Calculated properties

Q: What does r2SCAN give for Ag<sub>3</sub>F<sub>7</sub>Pb (Cm)?
A: The occupation n_4d per Ag atom is 9.9, the centre of gravity of the occupied Ag 4d states with respect to the top of the valence band is -0.92 eV, the occupation n_6s per Pb atom is 0.8, the centre of gravity of the occupied Pb 6s states with respect to the top of the valence band is -8.29 eV, the occupation n_6p per Pb atom is 0.7 and the centre of gravity of the occupied Pb 6p states with respect to the top of the valence band is -5.21 eV.

Q: What does r2SCAN give for Ca<sub>2</sub>PaS<sub>6</sub>Sc (P2<sub>1</sub>/c)?
A: The magnitude of e²qQ/h at the Sc site is 5.15 MHz, the highest zero-field quadrupole resonance frequency of the Sc nuclei is 1.07 MHz, the electric field gradient V<sub>zz</sub> at Pa is -9.51 ×10²¹ V/m² and the η of the EFG at Pa is 0.49.

Task: estimate the r2SCAN+rVV10 shifted to the HSE06 gap result for CuRbS (Pnma).
Answer: real part of the refractive index for E ∥ a at 589 nm 1.85, n<sub>b</sub>(589 nm) 2.28 and refractive index n in the crystallographic c direction at λ = 589 nm 1.92

Task: estimate the r2SCAN result for Zr2RuCu (P4/mmm).
Answer: elastic modulus c<sub>11</sub> 245 GPa, elastic modulus c<sub>12</sub> 103 GPa, elastic modulus c<sub>13</sub> 118 GPa, elastic modulus c<sub>33</sub> 248 GPa, elastic modulus c<sub>44</sub> 60.1 GPa and elastic modulus c<sub>66</sub> 23.8 GPa

Q: What does r2SCAN give for Ag<sub>2</sub>Ga<sub>2</sub>Sc (R-3m)?
A: The unscreened Drude plasma frequency ħω_p is 4.97 eV, the smallest principal Drude plasma energy ħω_p is 4.26 eV, the lowest bulk plasmon energy is 12.20 eV, the −ε<sub>1</sub>/ε<sub>2</sub> at 633 nm is 0.20, the solar absorptance of an opaque sample is 39 % and the T<sub>lum</sub> (film thickness 10 nm) is 28 %.

Q: What does r2SCAN+U give for CrMgO<sub>10</sub>Si<sub>4</sub> (P4/ncc)?
A: The average Bader charge of Mg is 1.79 e, the average Bader charge of Cr is 1.48 e, the average Bader charge of Si is 3.35 e and the average Bader charge of O is -1.67 e.

Q: What does r2SCAN+rVV10 give for Li2Pd(OH)6 (P-3)?
A: The mean Li Bader volume is 3.0 Å3, the mean Pd Bader volume is 10.8 Å3, the mean O Bader volume is 13.4 Å3 and the mean H Bader volume is 1.7 Å3.

Q: What does r2SCAN give for IrB (P4/nmm)?
A: The average Bader charge of Ir is -0.42 e and the average Bader charge of B is 0.42 e.

Task: estimate the r2SCAN result for Sr2Mn12P7 (P-6).
Answer: V/N 15 Å3/atom

Task: estimate the r2SCAN shifted to the HSE06 gap result for Li5AgCl6 (C2/m).
Answer: RI (long-wavelength limit) 1.75, ε<sub>∞</sub> 3.06, index of refraction at 589 nm 1.77, Δn (long-wavelength limit) 0.003, Δn at 589 nm 0.004 and Abbe number V<sub>d</sub> 49

Q: What does r2SCAN+rVV10 give for C12H18ClNO2 (P21)?
A: The distance to the convex hull is 136 meV per atom, the cohesive energy is 4.58 eV/atom and the volumetric mass density is 1.30 g/cm^3.

Task: estimate the r2SCAN result for Li2Ga (Cmcm).
Answer: absorption cross section per unit volume of a small sphere in water from 400 to 700 nm 16 μm²/μm³ and absorption cross section per unit volume of a small sphere in water from 700 to 1350 nm 12 μm²/μm³

Q: What does HSE06 give for C9H18Cl4N3O2P3 (P-1)?
A: The calculated E<sub>gap</sub> is 5.9 eV.

Q: What does r2SCAN give for Ga<sub>2</sub>Pt<sub>2</sub>Zn (P-3m1)?
A: The enthalpy of formation is -0.6 eV/atom.

Task: estimate the r2SCAN result for AlIrPtTi (I-4m2).
Answer: occupation n_3p per Al atom 2.4 and mean energy of the filled aluminum 3p states measured from the Fermi level -4.50 eV

Task: estimate the r2SCAN result for GeIr<sub>2</sub>SiY (P4/nmm).
Answer: imaginary part of the dielectric constant due to interband transitions at 3 eV 11 and imaginary part of the dielectric constant due to interband transitions at 5 eV 8.8

Q: What does r2SCAN give for Sc5Mg4Cu (P4/mmm)?
A: The electric field gradient V<sub>zz</sub> at Cu is -0.50 ×10²¹ V/m², the η of the EFG at Cu is 0.00, the magnitude of e²qQ/h at the Cu site is 2.65 MHz and the highest zero-field quadrupole resonance frequency of the Cu nuclei is 1.32 MHz.

Q: What does r2SCAN give for BiHfIrO6 (P-31c)?
A: The mean Bi Bader volume is 17.7 Å3, the mean Hf Bader volume is 10.0 Å3, the mean Ir Bader volume is 11.5 Å3 and the mean O Bader volume is 13.6 Å3.

Task: estimate the r2SCAN result for Al<sub>2</sub>InPdSc<sub>4</sub> (R-3m) (remark: metallic, and in good metals electrons carry most of the heat).
Answer: bulk modulus divided by modulus of rigidity 2.53, longitudinal elastic wave velocity (v<sub>l</sub>) 5.29 km s⁻¹, shear sound velocity 2.69 km s⁻¹, average elastic wave velocity v<sub>m</sub> 3.02 km s⁻¹, Debye characteristic temperature 332 K and minimum lattice contribution to the thermal conductivity 0.81 W/(m K)

Q: What does r2SCAN+U give for Cs<sub>3</sub>MnO<sub>4</sub> (Imm2)?
A: The bulk modulus divided by modulus of rigidity is 2.52, the longitudinal elastic wave velocity (v<sub>l</sub>) is 2.95 km s⁻¹, the shear sound velocity is 1.50 km s⁻¹, the average elastic wave velocity v<sub>m</sub> is 1.68 km s⁻¹, the Debye characteristic temperature is 175 K and the minimum lattice contribution to the thermal conductivity is 0.40 W/(m K).

Task: estimate the r2SCAN result for Ce<sub>3</sub>O<sub>10</sub>Ra<sub>4</sub> (I4/mmm).
Answer: calculated smallest direct gap 2.55 eV and bandgap calculated with spin–orbit coupling (SOC) 2.29 eV

Task: estimate the r2SCAN+rVV10 result for Br<sub>8</sub>In<sub>3</sub>K<sub>3</sub>Zn (R-3m).
Answer: V/N 36 Å3/atom

Task: estimate the r2SCAN+rVV10 result for BaCl<sub>8</sub>H<sub>2</sub>Pd (P-1).
Answer: electron effective mass m* 5.30 m_0

Task: estimate the HSE06 result for O<sub>13</sub>P<sub>3</sub>Ti<sub>3</sub> (P2<sub>1</sub>/m).
Answer: largest sphere-integrated Ti moment magnitude 0.69 μB